| formula | system | functional | remark | result |
|---|---|---|---|---|
| HF<sub>2</sub>⁻-induced splitting of the Ti–N bond in the oxidized titanium nitride surface model TiF<sub>3</sub>-NHTi(OH)<sub>3</sub> under aqueous conditions | with 3 extra explicit water molecules and 1 M etchant, route where the new group first attaches to the metal | ωB97M-V/SMD//B3LYP-D4 | this method missed its lab check; the change with temperature is unreliable; the metal has fewer neighbors than in many solids, so may react far more easily than its film; the metal may hold too few waters; ωB97M-V's barriers on metals are below measured ones; forms with a further bridge, which can be much lower, were left out | Gibbs energy of activation at 80 °C taken as the largest increase from the reactants or any preceding minimum 49.6 kJ mol⁻¹; log10 of the per-bond transition state theory rate in s⁻¹ at 80 °C in 1 M etchant 5.5 |
| the aqueous oxidation of the Si-H bond of Si(GeH3)3-H (a cluster model of SiGe) by H2O2 with HF | 3 further explicit waters, etchant at 1 mol/L, its parts already together, one-step oxidation | ωB97M-V/SMD//B3LYP-D4 | this method missed its lab check; the change with temperature is unreliable | Gibbs energy of activation at 80 °C taken as the largest increase from the reactants or any preceding minimum 154.9 kJ mol⁻¹; log₁₀(k<sub>TST</sub>/s⁻¹) per bond (80 °C, [preassociated etchant] = 1 M) -10.0 |
| In–P bond oxidation in In(OH)<sub>2</sub>(H<sub>2</sub>O)-PH<sub>2</sub> (InP cluster model) by aqueous H<sub>2</sub>O<sub>2</sub> | stepwise oxidation, etchant concentration 1 mol/L, no extra explicit H2O | ωB97M-V/SMD//B3LYP-D4 | this method missed its lab check; the change with temperature is unreliable; B3LYP-D4 and ωB97M-V disagree, so the saddle may be misplaced; probably too high, as this functional overestimates saddles with a long O-O bond; the metal has fewer neighbors than in many solids, so may react far more easily than its film; the metal may hold too few waters; ωB97M-V's barriers on metals are below measured ones | Gibbs energy of activation at 80 °C taken as the largest increase from the reactants or any preceding minimum 138.0 kJ mol⁻¹; log10 of the per-bond transition state theory rate in s⁻¹ at 80 °C in 1 M etchant -7.5 |
| Ga–O bond cleavage in GaF<sub>2</sub>(H<sub>2</sub>O)-OGa(OH)<sub>2</sub>(H<sub>2</sub>O) (a cluster model of Ga<sub>2</sub>O<sub>3</sub>) by HF together with H<sub>3</sub>O⁺ in aqueous solution | pathway with the new ligand coordinating to the metal first, 3 additional explicit waters, preformed etchant complex at 1 mol/L | ωB97M-V/SMD//B3LYP-D4 | this method missed its lab check; the change with temperature is unreliable; the metal has fewer neighbors than in many solids, so may react far more easily than its film; the metal may hold too few waters; ωB97M-V's barriers on metals are below measured ones; forms with a further bridge, which can be much lower, were left out | Gibbs energy of activation at 80 °C taken as the largest increase from the reactants or any preceding minimum 47.9 kJ mol⁻¹; log₁₀(k<sub>TST</sub>/s⁻¹) per bond (80 °C, [preassociated etchant] = 1 M) 5.8 |